DFT results

Q: What does r2SCAN give for Ti4IrAg [P4/mmm, tetragonal]?
A: The mean Bader basin volume (Ti) is 13.3 Å³, the mean Bader basin volume (Ir) is 22.3 Å³ and the mean Bader basin volume (Ag) is 22.3 Å³.

Task: estimate the r²SCAN+rVV10 result for K2TbYTe4 [P2/m, monoclinic].
Answer: mean electron effective mass 0.49 m_e

Task: estimate the r2SCAN result for GdPdTl [P-62m, hexagonal].
Answer: wavelength (dip in reflectance) 510 nm and reflectance (dip in reflectance) 46 %

Task: estimate the r²SCAN+rVV10 result for Ca11GaSb9 [Iba2, orthorhombic].
Answer: band centre from the valence band top (filled shells, Sb 5p) -1.82 eV

Task: estimate the r2SCAN result for Y5Pt4 [Pnma, orthorhombic].
Answer: volume 23.1 Å³/atom

Task: estimate the r2SCAN result for Ti6MoIn5 [C2/m, monoclinic].
Answer: volume 18.6 Å³/atom

Task: estimate the r2SCAN result for HoAuO3 [P21/m, monoclinic] (remark: 4f levels left out).
Answer: computed band gap 1.40 eV

Q: What does r2SCAN give for VZn15 [P-6m2, hexagonal]?
A: The formation energy is -0.01 eV/atom.

Q: What does r²SCAN+rVV10 give for SrAgVTe3 [P21/m, monoclinic]?
A: The mean Bader charge (Ag) is 0.03 e, the mean Bader charge (Sr) is 1.47 e, the mean Bader charge (V) is 1.17 e and the mean Bader charge (Te) is -0.89 e.

Q: What does r²SCAN+rVV10 give for RbAgNb4P2S20 [P1, triclinic]?
A: The electrons per atom (filled shells, S 3p) is 4.3 and the band centre from the valence band top (filled shells, S 3p) is -3.71 eV.

Q: What does r2SCAN give for Hf4GaP [P4/mcc]?
A: The mean Bader charge (Hf) is 0.78 e, the mean Bader charge (Ga) is -1.47 e and the mean Bader charge (P) is -1.67 e.

Task: estimate the r2SCAN result for YScAs2 [R-3m, rhombohedral].
Answer: absorption of a small sphere in water (400 to 700 nm) 12 μm²/μm³ and absorption of a small sphere in water (700 to 1350 nm) 3.7 μm²/μm³

Task: estimate the r2SCAN result for La3Rh7Zn2 [R-3m, rhombohedral].
Answer: electrons per atom (filled shells, Zn 3d) 9.9 and band centre from the Fermi level (filled shells, Zn 3d) -7.29 eV

Task: estimate the r²SCAN+rVV10 result for Cu6TiNbTe8 [P-4m2, tetragonal].
Answer: wavelength (dip in reflectance) 440 nm and reflectance (dip in reflectance) 33 %

Task: estimate the r²SCAN+rVV10 result for Na3Cr2ZrTe6 [C2/m, monoclinic].
Answer: states at the Fermi level 0.45 per eV per atom

Task: estimate the r2SCAN result for CaMn6AlGe5 [Cm].
Answer: formation energy -0.22 eV/atom